Formula & Space group & Case & Theory & Remark & Result \\
\hline
Fm-3m CdF2(111) on P21/m PbTi3O7(001) & - & - & r²SCAN+rVV10 & - & work of separation 1.26 J/m^2; smallest cross-interface atomic separation 1.99 Å; interface dipole -0.600 eV \\
cubic Fe(100) on top of cubic BaZrO$_{3}$(100) & - & - & r²SCAN+rVV10 with HSE06 band edges & this method failed a lab check: a barrier's change between two metals on one substrate & electron injection barrier 1.45 eV; hole injection barrier 3.23 eV \\
PtAlSbO$_{6}$ & P4$_{2}$nm & - & HSE & - & theoretical direct gap E$_{g}$^dir 3.26 eV \\
Pnnm Pd2B(010) on Pm-3m BaSnO3(100) & - & - & r²SCAN+rVV10 & - & smallest cross-interface atomic separation 2.23 Å; interface dipole 0.0577 eV \\
Gd$_{3}$MgO & Pm$\bar{3}$m & - & r²SCAN & - & mass of Mg taken up in step 1 relative to initial sample mass 6.3 % \\
interface of Ge with Ge$_{0.6875}$Si$_{0.3125}$ on a (001) Si$_{0.125}$Ge$_{0.875}$ substrate & - & - & HSE06+SOC & - & CBO (second layer relative to the first layer) -0.127 eV; VBO (first layer relative to the second layer) 0.248 eV; theoretical bandgap of the first layer 0.707 eV; theoretical bandgap of the second layer 0.827 eV \\
cubic BAs(110)/cubic ZnGa$_{2}$O$_{4}$(110) interface & - & - & r²SCAN+rVV10 & - & work of separation 1.88 J/m^2; smallest cross-interface atomic separation 1.41 Å; interface dipole 0.169 eV \\
tetragonal SnO$_{2}$(100)/trigonal SnSe$_{2}$(0001) heterointerface & - & - & r²SCAN+rVV10 with HSE06 band edges & - & VBO (film relative to the substrate) -2.05 eV; CBO (film relative to the substrate) -0.470 eV \\
(103)-oriented CaErIr$_{2}$ surface & P4/mmm & - & r²SCAN & - & vacuum work function 3.09 eV \\
cubic YSb(100)/cubic KCl(100) interface, coincidence cell 2 & - & - & r²SCAN+rVV10 & this method failed a lab check: work of separation & work of separation 0.260 J/m^2 \\
Cr(110) on a CaTiO$_{3}$(100) substrate & - & - & r²SCAN+rVV10 with HSE06 band edges & - & electron injection barrier 0.0675 eV \\
tetragonal Nb$_{4}$O$_{5}$(100) on top of cubic ZnS(110) & - & - & r²SCAN+rVV10 with HSE06 band edges & this method failed a lab check: a barrier's change between two metals on one substrate & electron injection barrier 1.43 eV; hole injection barrier 1.98 eV \\
I41md TaAs(001) on Pnma CaTiO3(010) & - & - & r²SCAN+rVV10 & - & smallest cross-interface atomic separation 2.04 Å; interface dipole 0.295 eV \\
interface of Cd$_{0.625}$Zn$_{0.375}$Se with Hg$_{0.5}$Cd$_{0.5}$S$_{0.875}$Se$_{0.125}$ on a (001) InP substrate & - & - & HSE06+SOC & - & CBO (second layer relative to the first layer) -0.708 eV; VBO (first layer relative to the second layer) 0.166 eV; theoretical bandgap of the first layer 1.62 eV; theoretical bandgap of the second layer 1.08 eV \\
Ti4GeC5 & P3m1 & - & r²SCAN & - & total magnetic moment per atom 0.00 μB per atom \\
cubic CdS(110)/cubic RbGeI$_{3}$(110) interface & - & - & r²SCAN+rVV10 & - & work of separation 0.288 J/m^2; smallest cross-interface atomic separation 3.03 Å; interface dipole 0.540 eV \\
orthorhombic BaPd(010)/cubic TiN(100) interface & - & - & r²SCAN+rVV10 & - & work of separation 0.723 J/m^2; smallest cross-interface atomic separation 2.94 Å; Φ(film) − Φ(substrate) -0.607 eV \\
P42/mnm IrO2(100) on Pnma CaTiO3(001) & - & - & r²SCAN+rVV10 & - & smallest cross-interface atomic separation 1.83 Å; interface dipole 1.60 eV \\
orthorhombic GdAlO$_{3}$(001)/rhombohedral BiAlO$_{3}$(11$\bar{2}$0) interface & - & - & r²SCAN+rVV10 & - & smallest cross-interface atomic separation 1.87 Å \\
cubic NaF(100)/tetragonal Ba$_{2}$ZnN$_{2}$(001) interface & - & - & r²SCAN+rVV10 & - & work of separation 0.403 J/m^2; smallest cross-interface atomic separation 2.59 Å; interface dipole 0.378 eV \\
Sr$_{2}$Cd$_{2}$SbAsF$_{2}$ & Pmma & - & HSE & - & theoretical band gap E$_{g}$ 1.68 eV \\
interface of Al0.25In0.75As with Ga0.8125In0.1875Sb on a (110) Al0.25In0.75As substrate & - & - & HSE06+SOC & - & CBO (second layer relative to the first layer) 0.504 eV; VBO (first layer relative to the second layer) -0.969 eV; theoretical bandgap of the first layer 0.848 eV; theoretical bandgap of the second layer 0.382 eV \\
Hf$_{5}$AlSn$_{3}$ & P6$_{3}$/mcm & - & r²SCAN & - & ρ 11.34 g/cc; energy of cohesion 5.48 eV/atom; DOS at the Fermi level 0.545 per eV per atom \\
amorphous Al$_{0.5}$Sr$_{0.5}$O$_{0.76}$N$_{0.33}$/GaN stack & - & - & r²SCAN with hybrid band edges & a learned potential made the glass & valence band offset (hole barrier) -0.557 eV \\
Fm-3m NaF(100) on C2/m MgV2O6(001), fit 2 & - & - & r²SCAN+rVV10 & - & work of separation 0.383 J/m^2; smallest cross-interface atomic separation 2.04 Å; interface dipole -1.26 eV \\
Ca$_{4}$Bi$_{2}$O$_{9}$ & P$\bar{3}$c1 & start: HSE06 & G₀W₀@HSE06 (with r²SCAN's spin-orbit coupling added) & - & lowest direct QP gap from one-shot GW on HSE06 with spin-orbit interaction included 4.20 eV; minimum direct gap minus fundamental gap (G0W0 on HSE06, with spin-orbit coupling) 0.07 eV \\
trigonal SnS$_{2}$(0001)/α-SeO$_{2}$(100) interface & - & - & r²SCAN+rVV10 & - & work of separation 0.151 J/m^2; smallest cross-interface atomic separation 2.89 Å; interface dipole 0.129 eV \\
Pm-3m HfIr3(111) on 4H SiC(11-20) & - & - & r²SCAN+rVV10 with HSE06 band edges & this method failed a lab check: a barrier's change between two metals on one substrate & electron injection barrier 1.27 eV; hole injection barrier 1.87 eV \\
hexagonal MgB$_{2}$(10$\bar{1}$1)/cubic ZnS(110) interface & - & - & r²SCAN+rVV10 & this method failed a lab check: work of separation & work of separation 1.06 J/m^2 \\
cubic ZnS(110)/rhombohedral Bi$_{2}$Te$_{3}$(0001) interface & - & - & r²SCAN+rVV10 & - & work of separation 0.261 J/m^2; smallest cross-interface atomic separation 3.21 Å; interface dipole 0.349 eV \\
interface of In$_{0.5}$Al$_{0.0625}$Ga$_{0.4375}$As with Al$_{0.6875}$In$_{0.3125}$As on a (001) InP substrate & - & - & HSE06+SOC & - & CBO (second layer relative to the first layer) 0.716 eV; VBO (first layer relative to the second layer) 0.251 eV; theoretical bandgap of the first layer 0.742 eV; theoretical bandgap of the second layer 1.71 eV \\
In$_{2}$TeO$_{6}$ & P321 & - & HSE & - & theoretical direct gap E$_{g}$^dir 3.16 eV \\